Calculated properties

GFN1-xTB (tight binding) predicts that monoclinic S7TeW4 in Cm (uniaxial strain ε = -0.8% along [100]) has an effective mass of electrons of 0.78 mₑ.

LDA predicts that Ge4N4OS in Cm (-3% biaxial strain in the (001) plane, other dimensions held) has an effective mass of electrons of 0.30 mₑ.

optB88-vdW predicts that scheelite-type silver pertechnetate in I41/a (uniaxial strain ε = +2% along [001]) (remark: doubtful) has an effective mass of electrons of 1.04 mₑ.

revTPSS gives monoclinic HfO8Zr3 in Pm (remark: doubtful) an effective mass of electrons of 1.88 mₑ.

Experimentally, unstrained In2O3 (Ia-3) has an electron mass of 0.3 m_e (density-of-states). SCAN predicts that Rh2O3(II)-type indium(III) oxide (+1% isotropic strain within the (001) plane) has an effective mass of electrons of 0.16 mₑ.

PBEsol gives rhombohedral B2CdO6Zr in R-3 (+2% (0001) biaxial strain, out-of-plane dimension fixed) an effective mass of electrons of 0.60 mₑ.

optB86b-vdW gives monoclinic HfSSe in C2/m (remark: doubtful) an effective mass of electrons of 0.43 mₑ.

r2SCAN+D3(BJ) predicts that tetragonal hydrogen sulphide in P42nm has an effective mass of electrons of 0.75 mₑ.

PBE gives trigonal Ba2N2O12Si6Sr in P3 (at 12 GPa) an effective mass of electrons of 0.54 mₑ.

PBEsol gives orthorhombic O6PbSrTi2 in Amm2 an effective mass of electrons of 0.71 mₑ.

r²SCAN predicts that GaB2As3 in Imm2 (remark: doubtful) has an effective mass of electrons of 0.28 mₑ.

GFN1-xTB (tight binding) gives WMoS2Se2 in Pm (-0.5% biaxial strain in the (001) plane) an effective mass of electrons of 0.79 mₑ.

LDA gives trigonal Ga7InP8 in P3m1 (+2% isotropic strain within the (0001) plane) an effective mass of electrons of 0.17 mₑ.

PBEsol gives rhombohedral In3N7Sc4 in R3m an effective mass of electrons of 0.48 mₑ.

MS2 predicts that cubic C4SiSn3 in P-43m (+0.5% isotropic strain within the (001) plane) (remark: doubtful: the k-points may have missed a band edge, or a crossing of bands) has an effective mass of electrons of 0.42 mₑ.

r²SCAN predicts that CsCl-type sodium fluoride has an effective mass of electrons of 0.54 mₑ.

r²SCAN gives tetragonal AgAuO8Re2 in I-4 an effective mass of electrons of 0.90 mₑ.

PBE+D3(BJ) gives orthorhombic BeBrCl in Pbam (uniaxial strain ε = -3% along [001]) an effective mass of electrons of 0.59 mₑ.

PBE gives rhombohedral Ga3In2P5 in R3m (-2.25% isotropic strain within the (0001) plane) an effective mass of electrons of 0.09 mₑ.

r²SCAN gives orthorhombic PZO in Amm2 (uniaxial strain ε = +1% along [010]) an effective mass of electrons of 0.36 mₑ.

optB88-vdW gives trigonal Hf4Se10Zr in P-3m1 (remark: doubtful: the gap is so narrow that the bands may be inverted) an effective mass of electrons of 0.45 mₑ.

LAK gives KNaZn2F6 in Fm-3m (+1.5% uniaxial strain along [001]) an effective mass of electrons of 0.47 mₑ.

PBEsol gives orthorhombic MgSiN2 in Pna21 (+3% biaxial strain in the (010) plane, other dimensions held) an effective mass of electrons of 0.33 mₑ.

PBE predicts that Pb2SSe in Imma (remark: doubtful: the gap is so narrow that the bands may be inverted) has an effective mass of electrons of 0.15 mₑ.

optB88-vdW gives triclinic Br7ClTaY in P1 (+2.4% (100) biaxial strain, out-of-plane dimension fixed) (remark: doubtful) an effective mass of electrons of 1.98 mₑ.

PBEsol gives Cs2Tl2Br3Cl3 in Fmm2 an effective mass of electrons of 0.22 mₑ.

MS2 gives orthorhombic Br3Cl3Cs2Pb2 in Pmm2 (remark: doubtful: the result may have an error that comes from the set-up or the analysis) an effective mass of electrons of 0.25 mₑ.

mBJ gives orthorhombic Ge2HfO8Sn in Cmm2 (-1.2% isotropic strain within the (010) plane) an effective mass of electrons of 0.37 mₑ.

GLLB-SC gives orthorhombic Ba2BiO6Ta in Pmm2 (uniaxial strain ε = +1% along [001]) (remark: doubtful) an effective mass of electrons of 1.57 mₑ.

BLYP predicts that tetragonal O6Pb2SnTi in P4/mmm has an effective mass of electrons of 0.30 mₑ.

PBEsol gives trigonal PbSSeZn in P3m1 an effective mass of electrons of 0.36 mₑ.

PBE predicts that tetragonal Al2LaLuO6 in I-42m (+1.5% isotropic strain within the (001) plane) has an effective mass of electrons of 0.79 mₑ.